* GaMn2AgTe4 (I-42m, tetragonal): r2SCAN (remark: without LO-TO splitting) maximum zone-center phonon frequency (no LO-TO splitting) 199 cm-1
* chromium tetraboride (Immm, orthorhombic), under uniaxial strain of -1.6% in the [100] direction: HSE06 (remark: without LO-TO splitting) maximum zone-center phonon frequency (no LO-TO splitting) 1018 cm-1
* ordered W0.75Mo0.25S0.75Se1.25 (P3m1, trigonal), (0001) in-plane biaxial strain of +2%, no out-of-plane cell relaxation: r2SCAN+D3(BJ) (remark: without LO-TO splitting) maximum zone-center phonon frequency (no LO-TO splitting) 413 cm-1
* Zn3Pd2 (R-3m, rhombohedral): PBEsol (remark: without LO-TO splitting) maximum zone-center phonon frequency (no LO-TO splitting) 214 cm-1
* Cd5SSe4 (R3m): PBEsol (remark: without LO-TO splitting) maximum zone-center phonon frequency (no LO-TO splitting) 273 cm-1
* Sc2SiSe (R-3m, rhombohedral): HSE12 (remark: without LO-TO splitting) maximum zone-center phonon frequency (no LO-TO splitting) 355 cm-1
* ZrCuSi2 (P4/nmm): r2SCAN (remark: without LO-TO splitting) maximum zone-center phonon frequency (no LO-TO splitting) 360 cm-1
* Al3Pd2La (P6/mmm, hexagonal): r2SCAN (remark: without LO-TO splitting) maximum zone-center phonon frequency (no LO-TO splitting) 396 cm-1
* ZrCu2Na2S4 (C2/m, monoclinic): r2SCAN (remark: without LO-TO splitting) maximum zone-center phonon frequency (no LO-TO splitting) 334 cm-1
* SnAlTi2 (I-4m2, tetragonal): HSE06 (remark: without LO-TO splitting) maximum zone-center phonon frequency (no LO-TO splitting) 322 cm-1
* NbW4Mo (C2/m), at 2 GPa: r2SCAN (remark: without LO-TO splitting) maximum zone-center phonon frequency (no LO-TO splitting) 275 cm-1
* pyrophyllite dehydroxylate (Al2Si4O11), under uniaxial strain of -0.75% in the [010] direction: r2SCAN+D3(BJ) (remark: without LO-TO splitting) maximum zone-center phonon frequency (no LO-TO splitting) 1144 cm-1
* yttrium sulfide (C2/c, monoclinic): PBEsol (remark: without LO-TO splitting) maximum zone-center phonon frequency (no LO-TO splitting) 318 cm-1
* Al5Ir (Pmmm, orthorhombic): r2SCAN (remark: without LO-TO splitting) maximum zone-center phonon frequency (no LO-TO splitting) 411 cm-1
* Pt2NiIr2 (R-3m, rhombohedral): r2SCAN (remark: without LO-TO splitting) maximum zone-center phonon frequency (no LO-TO splitting) 246 cm-1
* ordered Mg0.2Hg0.8Te (I-4m2, tetragonal): r2SCAN (remark: without LO-TO splitting) maximum zone-center phonon frequency (no LO-TO splitting) 259 cm-1
* ZnRh2Ga (Fm-3m): MACE-MPA-0 (machine-learned potential) (remark: without LO-TO splitting) maximum zone-center phonon frequency (no LO-TO splitting) 189 cm-1
* Pt8VNb (Cmmm, orthorhombic): r2SCAN (remark: without LO-TO splitting) maximum zone-center phonon frequency (no LO-TO splitting) 253 cm-1
* Li2Ga (Cmcm), +2% uniaxial strain along [010]: PBEsol (remark: without LO-TO splitting) maximum zone-center phonon frequency (no LO-TO splitting) 418 cm-1
* shandite-type In2Ni3Se2: r2SCAN (remark: without LO-TO splitting) maximum zone-center phonon frequency (no LO-TO splitting) 335 cm-1
* W5Ta (Cmmm, orthorhombic): HISS (remark: without LO-TO splitting) maximum zone-center phonon frequency (no LO-TO splitting) 240 cm-1
* Ca2MgF6 (P-31m, trigonal), under uniaxial strain of -3% in the [0001] direction: PBEsol (remark: without LO-TO splitting) maximum zone-center phonon frequency (no LO-TO splitting) 429 cm-1
* Hg2SnMgS4 (I-42m, tetragonal): PBEsol (remark: without LO-TO splitting) maximum zone-center phonon frequency (no LO-TO splitting) 322 cm-1
* Y2NiAg (Amm2), +6.75% shear strain between [001] and [100]: r2SCAN (remark: without LO-TO splitting) maximum zone-center phonon frequency (no LO-TO splitting) 188 cm-1